Calculations on an O atom (bonded to 2 In, 1 Ga and 1 Zn; 2.85 Å from the defect) at an O vacancy holding one H (charge -1; as H on metal; the missing O was bonded to 1 In and 3 Zn; nearest metals Zn at 1.6 Å, Zn at 1.8 Å, In at 2.0 Å, Zn at 2.2 Å and Zn at 3.1 Å) in amorphous 5:1:6 indium-gallium-zinc oxide with LAK on r2SCAN geometries (remark: such values missed their lab check; a learned potential made the glass; it may ionize in a larger cell; metals trap two of the electrons, and in HSE06 such forms are almost never as stable as charge +1) yield a nuclear quadrupole coupling constant C_Q of ¹⁷O of 1.55 MHz.